| compound | system | functional | d_Cl-Li (new bond, product) [Å] |
|---|---|---|---|
| LiF(100) surface | ligand transfer F* + MoO2Cl2 → Cl* + MoO2FCl, which hands Cl to a top Li atom (originally bonded to 5 F), 1.18 nm² cell | r²SCAN+rVV10 | 2.37 |